Computed values

Crystal  Space group  System  Method  Density of states N(E) averaged over approximately E_F ± 0.4 eV [states/eV per atom]
Ta4TiNb4  Fmmm  -  MS-B86bl  1.442
LaCu7O12  Im-3, #204  neutral O self-interstitial, calculated in a cell of 40 atoms  HSE06  0.228
CaPt2AuO6  C2/m, #12  O-site C (3-fold site), substitution level 1/18  GGA-PBEsol  0.295
Sr2Au4InSi3  P-4m2  neutral Au vacancy (site 1 of 3), 30-atom cell  GGA-PBEsol  0.404
Ge2SnTe4  P-1  -  LDA  0.400
Y3TiGa12  P4/mmm  neutral Ga vacancy (site 2 of 5), 32-atom cell  HISS  0.306
NiV2Se6  C2/m, #12  vanadium-site Hf, substitution level 1/6  optB88-vdW  0.382
Ca2MgZn4Al3  C222, #21  Al-site Ni (5-fold site), substitution level 1/9  HSE06  0.405
ZrCuGaGe  P4/nmm  Li substituting for Cu, 1 in 8  SOGGA  0.461
CaB2NbO6  R-3, #148  neutral vacancy on the B sublattice, calculated in a cell of 40 atoms  GGA-PBEsol  0.376
Ti2SbS  R3m, #160  neutral O interstitial, calculated in a cell of 52 atoms  r2SCAN+D3(BJ)-ATM  0.648
Be12Nb  I4/mmm, #139  neutral Be antisite on the Nb site, calculated in a cell of 52 atoms  GGA-PBEsol  0.179